First-principles data

r2SCAN+D3(BJ) run on TaW2S4Se2 in P3m1, trigonal finished: mean density of states in a window of roughly ±0.2 eV centred on E_F = 0.278 states/eV per atom
DFT (PBEsol) run on Pd6Cu2B in Fm-3m (remark: doubtful: two programs disagree under PBEsol) finished: refractive index n (λ = 193 nm) = 1.539
r2SCAN meta-GGA run on rubidium vanadium bromide (RbVBr6) in F-43m, cubic finished: ΔE_f = -1.21 eV/atom
MS1 run on V-Ru compound VRu3 in P6_3/mmc, hexagonal, sheared by +5.4% between the [0001] and [11-20] axes finished: mean density of states in a window of roughly ±0.2 eV centred on E_F = 1.270 states/eV per atom
optPBE-vdW run on Mn-Co-Tl compound MnCo5Tl6 in Cmmm, orthorhombic (remark: doubtful: it includes the strain energy of another functional's geometry) finished: ΔE_f = 0.66 eV/atom
GW (G₀W₀@HSE06) run on ScSeF in Pmmn finished: calculated band-gap energy = 2.92 eV
DFT (PBEsol) run on rubidium magnesium antimonide (RbMg4Sb3) in P4/mmm, tetragonal, uniaxial [001] strain of +1% finished: average volume per atom = 30.6 Å³ per atom
HSE06 hybrid DFT run on Hf-Al compound Hf3Al in Pm-3n, cubic (remark: doubtful: the average over energy may be far from the value at the Fermi level itself, and can even change the other way) finished: mean density of states in a window of roughly ±0.2 eV centred on E_F = 0.824 states/eV per atom
MACE-MPA-0 (machine-learned potential) run on SrCaSnO4 in Cmcm finished: average volume per atom = 14.8 Å³ per atom
r2SCAN meta-GGA run on Sn2Zn3Se2Te3 in C2/m finished: mean density of states in a window of roughly ±0.2 eV centred on E_F = 0.144 states/eV per atom
DFT (PBEsol) run on Mg3Cd3S4Se2 in P3m1, trigonal finished: average volume per atom = 24.8 Å³ per atom
r2SCAN meta-GGA run on niobium sulfide (NbS) in I4_1md, tetragonal finished: a-axis length = 3.322 Å, lattice parameter c = 11.30 Å, ρ = 6.655 g/cc, mean nearest-neighbour (NN) spacing = 2.513 Å
DFT (PBEsol) run on manganese carbide (Mn4C) in Pm-3m, cubic (remark: doubtful) finished: mean density of states in a window of roughly ±0.2 eV centred on E_F = 0.791 states/eV per atom, spin polarization near the Fermi level = 47.60 %, polycrystalline shear modulus in the Voigt-Reuss-Hill approximation = 167.6 GPa, Young's modulus (Voigt–Reuss–Hill average) = 404.4 GPa, elastic tensor component C11 = 542.9 GPa, elastic tensor component C12 = 72.71 GPa
DFT-LDA run on magnesium lead tin selenide (MgPb3Sn2Se6) in P3m1, trigonal, uniaxial [11-20] strain of +2% finished: average volume per atom = 25.7 Å³ per atom
Stillinger-Weber (force field) run on Cd3Zn2S2Te3 in Imm2 finished: polycrystalline shear modulus in the Voigt-Reuss-Hill approximation = 19.76 GPa, Young's modulus (Voigt–Reuss–Hill average) = 52.73 GPa, ν_H = 0.334, polycrystalline longitudinal sound velocity = 3.800 km/s, transverse sound velocity v_t of the polycrystalline aggregate = 1.896 km/s, elastic-constant Debye temperature T_D = 209.4 K
rev-vdW-DF2 run on Ag-Au-Cu-In compound AgAuCu3In in P-3m1, trigonal, P-3m1 ordered phase, 0% dissimilar pairs (remark: doubtful: it includes the strain energy of another functional's geometry) finished: ΔE_f = 0.02 eV/atom
PBEsol+DMFT run on vanadium selenide (V2Se3) in R-3c, rhombohedral finished: maximum long-time d-shell magnetic moment in the paramagnetic phase = 1.290 μ_B, max. d-shell μ_inst = 2.172 μ_B, quasiparticle mass enhancement factor m*/m_b = 2.797
HSE06+D3 run on C6H4F8N2O6 in P-1 finished: longest H–neighbour distance in the first coordination sphere = 1.091 Å
HSE06 hybrid DFT run on sodium silver aluminum chloride (NaAg2AlCl6) in R3, rhombohedral, +1.6% (10-10) biaxial strain finished: calculated direct band gap = 4.312 eV
HISS run on Sr2AsBr in R-3m, rhombohedral finished: average volume per atom = 33.2 Å³ per atom
HSE06 hybrid DFT run on Zn3Si2GeP6 in C2, monoclinic finished: calculated band-gap energy = 1.36 eV
TPSS run on Hf-Bi compound HfBi2 in Pnma, orthorhombic finished: calculated band-gap energy = 0.00 eV
EAM (force field) run on Co-Cu-Al compound CoCu2Al4 in C2/m, monoclinic, +1% (001) biaxial strain (remark: doubtful: it relaxed to a cell whose proportions differ from the given one's by over 8%) finished: energy difference ΔE with respect to the unstrained lattice = 1.108 meV per atom, average in-plane normal stress (+ tensile, − compressive) = 1.216 GPa
DFT (PBEsol) run on InGa3Al2As2Sb4 in P1, triclinic, uniaxial [010] strain of +2% finished: energy difference ΔE with respect to the unstrained lattice = 2.725 meV per atom, σ (uniaxial, tension positive) = 1.624 GPa
r2SCAN+D3(BJ) run on C12H8AuN5O3 in C2, monoclinic, +1.5% (001) biaxial strain (remark: doubtful) finished: electron effective mass = 3.65 m0
r2SCAN meta-GGA run on sodium lanthanum thallium telluride (NaLa2TlTe4) in P2/m, monoclinic finished: average volume per atom = 36.9 Å³ per atom
PET-OMat-S (machine-learned potential) run on iron gold antimonide (FeAuSb4) in P2/m, monoclinic finished: bulk modulus K = 69 GPa
LAK run on Ti-W-Mn compound TiW2Mn in P4/nmm, tetragonal, +1.2% (001) biaxial strain finished: mean density of states in a window of roughly ±0.2 eV centred on E_F = 0.515 states/eV per atom, energy difference ΔE with respect to the unstrained lattice = 6.110 meV per atom, average in-plane normal stress (+ tensile, − compressive) = 5.314 GPa
SevenNet-l3i5 (machine-learned potential) run on BaSr3Pb4Bi4S2 in Amm2, orthorhombic finished: ΔE_f = -0.56 eV/atom
r2SCAN meta-GGA run on Mg2SnSiAs4 in I-4, tetragonal, +2% biaxial strain parallel to (100), zero out-of-plane strain finished: calculated band-gap energy = 1.33 eV
DFT (PBEsol) run on calcium chromium oxide (Ca3CrO6) in R3, rhombohedral finished: average volume per atom = 12.4 Å³ per atom
HSE06 hybrid DFT run on MgBeCd4S6 in Cm, on the lattice of MgBeHg4S6 finished: calculated direct band gap = 2.869 eV, orientationally averaged effective hole mass (harmonic average) = 0.540 m0